Simulation summary

[r²SCAN+rVV10] clean AlAs(110), neutral O atom on As's site, 1.36 nm² cell (remark: includes a rearrangement of the surface; the dopant has lost some of that site's bonds): d_mean of the O–host bonds, O in the 2nd atomic layer = 1.88 Å, bond length averaged over all bonds from a third-atomic-layer O atom to the host lattice = 1.90 Å